silanol-terminated SiO2(101) in the α-cristobalite structure, αOH = 4.9 OH/nm² (single silanols only), reaction O-Hf(MeCp)2(OMe)* + H2O + H2O → O-Hf(MeCp)2(OH)* + MeOH + H2O (co-reactant's ligand exchange; following O-H* + Hf(MeCp)2Me(OMe) → O-Hf(MeCp)2(OMe)* + CH4; the grafted Hf is bonded to one O of the surface), 1.63 nm² cell by r2SCAN+rVV10 => lower bound on ν_imag at the transition state 159 1/cm
hydrogen-terminated silicon (111) with one Si-H bond per top-layer atom, etch step (*Si)SiI3 → *SiI + SiI2(g) (SiI2 leaving), 1.15 nm² cell by r2SCAN+rVV10 (remark: so low a frequency is only rough) => lower bound on the magnitude of the TS imaginary frequency 93 1/cm